pristine β-Si3N4(0001), F atom (in F3W; bonded to W; one of 2 alike) of the adsorbed product of the step WF5* → WF4* + F* (earlier: WF6 dissociates at its bond to F), surface coverage 0.67 nm⁻² by r2SCAN ΔSCF on r2SCAN+rVV10 geometries (remark: not checked against measurements; the surface is metastable, as it has a lower form; the product may have lower forms; less sure, as electrons probably drifted into a level that the hole pulls down) -> F 1s binding energy minus that of F bonded to W in gaseous WF6 -3.64 eV, final-state contribution to the F 1s core-level shift relative to F bonded to W in gas-phase WF6 -1.80 eV
fluorinated (001) surface of monoclinic HfO2 with a bridging F coverage of 7.6 nm⁻², F atom (bonded to C, and to Hf of the surface) of intact adsorbed CHF3, surface coverage 0.95 nm⁻² by r2SCAN ΔSCF on r2SCAN+rVV10 geometries (remark: not checked against measurements; one of several forms of this termination; the surface is metastable, as it has a lower form) -> F 1s binding energy minus that of F bonded to C in gaseous CHF3 -0.66 eV, initial-state contribution to the fluorine 1s chemical shift from fluorine bonded to carbon in CHF3 vapour 1.16 eV, final-state contribution to the F 1s core-level shift relative to F bonded to C in gas-phase CHF3 -1.82 eV